First-principles data

According to r²SCAN+rVV10, Na2Li2TiSe4 [I-42m, no. 121] has a conduction-band density-of-states effective mass of 3.8 m0, an effective density of states in the conduction band at 300 K of 1.9e+20 cm^-3, a CB1–CB2 separation of 0.01 eV, a hole effective mass of 2.7 m0, a density-of-states mass md* for holes of 9.2 m0 and a NV (300 K) of 7e+20 cm^-3.
At the r²SCAN+U level, GdYCr2O8 [I-4m2, no. 119] shows a conduction-band density-of-states effective mass of 5.7 m0, an effective density of states in the conduction band at 300 K of 3.4e+20 cm^-3, an energy of the next same-spin conduction band above the lowest conduction band of 0.03 eV, an energy separation to the opposite-spin conduction band minimum of 0.81 eV, a hole effective mass of 4.4 m0 and a density-of-states mass md* for holes of 3.3 m0.
According to r²SCAN+U, Na6Fe2(CO3)4(SO4) [Fddd] has a conduction-band density-of-states effective mass of 11 m0, an effective density of states in the conduction band at 300 K of 9.2e+20 cm^-3, an energy of the next same-spin conduction band above the lowest conduction band of 0.00 eV, a hole effective mass of 26 m0, a density-of-states mass md* for holes of 17 m0 and a NV (300 K) of 1.8e+21 cm^-3.
According to r²SCAN+U, KCoO2 [P4/nmm, no. 129] has a conduction-band density-of-states effective mass of 6.9 m0, an effective density of states in the conduction band at 300 K of 4.6e+20 cm^-3, an energy of the next same-spin conduction band above the lowest conduction band of 0.04 eV, a hole effective mass of 1.7 m0, a density-of-states mass md* for holes of 3.7 m0 and a NV (300 K) of 1.8e+20 cm^-3.
According to r²SCAN+U, Mn2Nb2O7 [C2/m, no. 12] has a conduction-band density-of-states effective mass of 3.0 m0, an effective density of states in the conduction band at 300 K of 1.3e+20 cm^-3, an energy of the next same-spin conduction band above the lowest conduction band of 0.11 eV, a hole effective mass of 6.2 m0, a density-of-states mass md* for holes of 10 m0 and a NV (300 K) of 8.5e+20 cm^-3.
At the r2SCAN meta-GGA level, Sr2PdO4 [Pbam, no. 55] shows a conduction-band density-of-states effective mass of 6.5 m0, an effective density of states in the conduction band at 300 K of 4.2e+20 cm^-3, a CB1–CB2 separation of 0.00 eV, a hole effective mass of 2.1 m0, a density-of-states mass md* for holes of 2.2 m0 and a NV (300 K) of 8.1e+19 cm^-3.
According to r2SCAN meta-GGA, CaAgP [F-43m, no. 216] has a conduction-band density-of-states effective mass of 0.14 m0, an effective density of states in the conduction band at 300 K of 1.3e+18 cm^-3, a CB1–CB2 separation of 3.49 eV, a hole effective mass of 0.90 m0, a density-of-states mass md* for holes of 2.8 m0 and a NV (300 K) of 1.2e+20 cm^-3.
At the r2SCAN meta-GGA level, K3MnO3Se [R3c] shows a conduction-band density-of-states effective mass of 19 m0, an effective density of states in the conduction band at 300 K of 2.1e+21 cm^-3, an energy of the next same-spin conduction band above the lowest conduction band of 0.37 eV, a hole effective mass of 33 m0, a density-of-states mass md* for holes of 22 m0 and a NV (300 K) of 2.6e+21 cm^-3.
According to r²SCAN+rVV10, NH4B6PO10(OH)4·H2O [P-1, no. 2] has a conduction-band density-of-states effective mass of 0.60 m0, an effective density of states in the conduction band at 300 K of 1.2e+19 cm^-3, a CB1–CB2 separation of 1.29 eV, a density-of-states mass md* for holes of 15 m0, a NV (300 K) of 1.5e+21 cm^-3 and a splitting of the top two valence bands of 0.06 eV.
According to r²SCAN+U+rVV10, CsNiScBr6 [P312, no. 149] has a conduction-band density-of-states effective mass of 12 m0, an effective density of states in the conduction band at 300 K of 1.1e+21 cm^-3, an energy of the next same-spin conduction band above the lowest conduction band of 0.00 eV, an energy separation to the opposite-spin conduction band minimum of 0.58 eV, a hole effective mass of 3.4 m0 and a density-of-states mass md* for holes of 5.0 m0.
According to r²SCAN+U+rVV10, BaFe2I8 [C2/m] has a conduction-band density-of-states effective mass of 3.1 m0, an effective density of states in the conduction band at 300 K of 1.3e+20 cm^-3, an energy of the next same-spin conduction band above the lowest conduction band of 0.00 eV, a hole effective mass of 2.0 m0, a density-of-states mass md* for holes of 2.6 m0 and a NV (300 K) of 1e+20 cm^-3.
At the r2SCAN meta-GGA level, LiBi3O4I2 [Amm2, no. 38] shows a conduction-band density-of-states effective mass of 0.90 m0, an effective density of states in the conduction band at 300 K of 2.1e+19 cm^-3, a CB1–CB2 separation of 0.08 eV, a hole effective mass of 0.92 m0, a density-of-states mass md* for holes of 2.4 m0 and a NV (300 K) of 9.1e+19 cm^-3.